DFT results

Mg5SiSb2 (space group I-4m2) by r²SCAN → energy above the convex hull of competing phases 18 meV/atom
Ti9C2O4 (space group P-3c1, No. 165) by r²SCAN → volume per atom 11.3 A^3/atom
Ti4W2N7 (titanium tungsten nitride) (space group P-3m1, No. 164), nonmagnetic calculation by r²SCAN → density ρ 8.16 g/cm³, cohesive energy of the solid 6.48 eV/atom, density of states at the Fermi level 0.348 per eV per atom
SrCoN (strontium cobalt nitride) (space group Cmcm, No. 63) by HSE06 → mean altermagnetic spin-splitting energy calculated with the HSE06 hybrid functional 0.020 eV
intermetallic FeNi3Al4 (space group Im-3m, No. 229), double counting: fixed, kelvin: 600 by PBEsol+DMFT at 600 K with a fixed double counting, paramagnetic → charge gap of the paramagnetic DMFT solution 0.0 eV, m*/m_DFT from DMFT 1.60, DMFT Sommerfeld coefficient per mole of formula units 18.7 mJ/(mol K²), largest long-lived local moment along one axis in paramagnetic DMFT 0.60 Bohr magnetons, max. local √⟨m_z²⟩ (DMFT) 1.71 Bohr magnetons
rubidium stannate (space group Cmcm, No. 63) by HSE06 → calculated bandgap energy 3.94 eV
YRhTiO5 (space group Pbam) by r²SCAN → magnetization M 0.00 μ_B/atom
TaCo3Ru4 (space group P-6m2), double counting: fixed, bands: r2scan, kelvin: 600 by r2SCAN+DMFT at 600 K with a fixed double counting → magnetic-ion contribution to the states at the poorer edge of the DMFT gap (0 if there is no gap or a wide band sets it) 0.00 %
Mg2(SO4)S (space group C2/m, No. 12) by r2SCAN+rVV10 → energy above the convex hull of competing phases 92 meV/atom, cohesive energy of the solid 4.65 eV/atom
AlN3 (aluminum nitride) (space group C2, No. 5) by r²SCAN → E_form 0.55 eV/atom
intermetallic Mn2Ru2Al (001) (space group I4/mmm, No. 139) by r²SCAN → vacuum work function 3.81 eV
SmBe2ScS5 (samarium beryllium scandium sulfide) (space group Cm, No. 8) by r2SCAN+rVV10 → density ρ 3.78 g/cm³, energy above the convex hull of competing phases 108 meV/atom